DFT results

(010)-oriented Bi2AgSe3Cl surface (P21/m), 6.1 Å film by DFT (PBEsol) -> mean distance to the nearest neighbour 2.662 Å, distance between the film's outermost nuclei 6.324 Å, shortest distance between two atoms 2.599 Å
SrAuP (I41md), (100) surface, 8.5 Å film by DFT (r2SCAN) -> density of states within about 0.2 eV of the Fermi level 0.361 states/eV per atom
ordered MoReS3.5Se0.5 (Pm), neutral v(Mo) (next to 5 S and 1 Se), 24-atom cell, from the pure elements by SevenNet-0 (machine-learned potential) (remark: doubtful: it includes the strain energy of another functional's geometry) -> formation energy 4.3 eV
(100)-oriented ordered InP0.2As0.8 surface (Imm2), 8.5 Å film by hybrid DFT (HSE06) -> mean distance to the nearest neighbour 2.586 Å, distance between the film's outermost nuclei 7.029 Å, shortest distance between two atoms 2.520 Å